{"compound": "BaO4S", "space_group": "I4_1/amd", "method": "r²SCAN, of the electrons alone, at long wavelengths", "n": 1.669, "birefringence magnitude": 0.019, "measured": "BaO4S (baryte, Pnma): refractive index 1.648 (at 589.3 nm, birefringent), size of the birefringence 0.012 (single crystal, at 589 nm)"}